{"formula": "reaction CH3OH* → CH3* + OH* on Ru(10-15) precovered with 2.2 tmm per nm²", "case": "1.35 nm² cell, tmm: trimethylenemethane", "xc": "harmonic transition-state theory on optB88-vdW//rev-vdW-DF2", "remark": "the same calculation in rev-vdW-DF2 missed its lab check on clean surfaces' barriers; the layer has a lower arrangement that the search missed; counts from the reactant's rearranged layer; the search may have missed a lower arrangement of the layer", "log10 of the reaction probability per collision from the gas (300 °C, if the layer doesn't block it)": -8.4}
{"formula": "the reaction Rh(acac)(cod)* → Rh(cyclo[CCH2CH2CHCHCH2CH2CH])(acac)* + H* on Rh(211) precovered with 11.2 B per nm²", "case": "1.78 nm² cell, acac: acetylacetonate, cod: 1,5-cyclooctadiene", "xc": "harmonic transition-state theory on rev-vdW-DF2", "remark": "this method missed its lab check on clean surfaces' barriers; may be too fast, as any rise to the separated fragments isn't counted", "log10 of the reaction probability per collision from the gas (300 °C)": 0.0}
{"formula": "reaction MoH2Cp2* → MoHCp2* + H* on Mo(321) precovered with 10.8 H per nm²", "case": "periodic surface cell of 1.67 square nanometres", "xc": "harmonic transition-state theory on RPBE//rev-vdW-DF2", "remark": "may be too fast, as any rise to the separated fragments isn't counted", "log10 of the reaction probability per collision from the gas (300 °C, if the layer doesn't block it)": -2.5}
{"formula": "surface step HCOOH* → HCO* + OH* on Ir (111) precovered by 1.9 (EtCp) per nm²", "case": "periodic surface cell of 1.61 square nanometres", "xc": "harmonic transition-state theory on rev-vdW-DF2", "remark": "this method missed its lab check on clean surfaces' barriers; any barrier to entering the layer is left out", "log10 of the reaction probability per collision from the gas (300 °C, if the layer doesn't block it)": -2.4}